DFT results

| Crystal | Space group | System | Method | Remark | Result |
|---|---|---|---|---|---|
| β-Si₃N₄(0001) with surface densities of 6.0 nm⁻² for NH₂ and 6.0 nm⁻² for NH | - | band of the scissor of NH2 bonded to Hf and Si (3 modes per cell) at the reacting site after the step N-H* + HfI4 → N-HfI3* + HI, 1.5 nm² supercell | r²SCAN+rVV10 | not checked against measurements; the product may have lower forms | IR intensity per cell with the field normal to the surface 6.6 km/mol |
| amorphous mixed oxide of indium, gallium and zinc in the atomic proportions 1:4:1 | - | O atom (neighbours Ga at 1.87 Å (which has 4 O), Zn at 1.93 Å (4 O), In at 2.23 Å (6 O); 1.43 Å from the defect) at an O vacancy (charge +2; the missing O was bonded to 2 Ga and 1 Zn; nearest metals Zn at 2.0 Å, Ga at 2.3 Å, Ga at 2.6 Å, In at 3.0 Å and Ga at 3.7 Å) | LAK ΔSCF on r²SCAN geometries | not checked against measurements; a learned potential made the glass; includes a lasting rearrangement of the glass; without the cell's charged background, about 0.2 eV higher per unit of positive charge | O 1s BE shift vs. mean O BE of the defect-free film -0.21 eV |
| antipolar Pbca phase of Hf₀.₂₅Zr₀.₇₅O₂ with Sr substituted on 3.12% of the cation sites and 1.56% of the O sites vacant for charge compensation | - | zero stress, one Zr₂₄Hf₇SrO₆₃ special quasirandom structure (SQS) | HSE06 on r²SCAN+rVV10 geometries | not checked against measurements | energy relative to the polar orthorhombic Pca2_1 phase -9.3 meV per formula unit |
| amorphous SiO₂ on an amorphous InGaZnO₄ substrate | - | In atom (bonded to 5 O at 1.97 to 2.34 Å; 3.1 Å from the defect's centre; 0.4 Å into the amorphous SiO2 from the interface) at an O vacancy with added H and F (charge +2; 0.3 Å into the amorphous InGaZnO4 from the interface) in a stack | PBEsol ΔSCF on HSE06 geometries | atoms' shifts narrowly missed their lab check; one small model of the interface; includes a wider rearrangement of the stack; includes this model's interface dipole | In 3d binding energy shift relative to the average inside the defect-free amorphous InGaZnO₄ 0.79 eV; initial-state (IS) core-level shift ΔEIS of In 3d, with the mean binding energy inside the defect-free amorphous InGaZnO₄ taken as zero 0.53 eV; ΔBE(In 3d), final-state component, w.r.t. avg. BE inside defect-free a-InGaZnO₄ 0.26 eV |
| amorphous ternary oxide containing indium and gallium in a mole ratio of 1 to 5 | - | Ga atom (bonded to 5 O; 3.95 Å from the defect) at an O vacancy holding one H (charge -1; as H on metal; the missing O was bonded to 1 In and 2 Ga; nearest metals Ga at 1.3 Å, Ga at 2.0 Å, In at 2.2 Å, Ga at 3.5 Å and Ga at 3.6 Å) | LAK on r²SCAN geometries | such values missed their lab check; a learned potential made the glass; metals trap two of the electrons, and in HSE06 such forms are almost never as stable as charge +1 | nuclear quadrupole coupling constant C_Q of ⁷¹Ga 14.0 MHz |
| ordered Mg₀.₅Zn₀.₅O | Pmc2₁, No. 26 | interstitial Cu atom (Cuᵢ), chemically ordered alloy | HSE06 | a lower state may be missing; this method missed its lab check on levels | ZPL position for electron capture by a center of charge +2 2.87 eV; Franck-Condon shift dFC for capture of an electron by a center of charge +2 1.61 eV; Eem (radiative e⁻ capture, initial charge +2) 1.26 eV; PL FWHM (300 K, electron capture, initial charge +2) 0.78 eV |
| BiSbTe₃ | P2/m, No. 10 | interstitial H atom (Hᵢ), chemically ordered alloy | r²SCAN+rVV10 with HSE06 band edges | a charge may not be stable; a lower state may be missing; a further charge may be stable; this method missed its lab check | q_max (stable charge states) 1 e; lowest stable charge state -1 e |
| MFM capacitor at V = 0 (film: Pca21 ZrO₂ (001), both electrodes: W (110)) | - | 8 cation planes, bcc W electrodes strained to the film, abrupt interfaces, single domain, P relative to cubic fluorite, top interface with 1/2 O removed and 1/2 F added per outermost cation, P pointing toward the top interface | RPBE on r²SCAN+rVV10 geometries | not checked against measurements | out-of-plane electric field E_film (negative if opposed to the polarization P) -0.1 MV/cm |